Calculated properties

| Compound | Space group | Case | Theory | Result |
|---|---|---|---|---|
| HfNb2Mo | Immm | (013) surface | r²SCAN | work function φ 3.7 eV |
| Ni₅Cu₄ | P3̄m1 | - | r²SCAN | bulk modulus B0 192 GPa |